{"formula": "TaPt", "sg": "Cmcm", "xc": "BEEF-vdW", "remark": "without LO-TO splitting", "highest-frequency Γ mode without LO–TO splitting [cm⁻¹]": 185}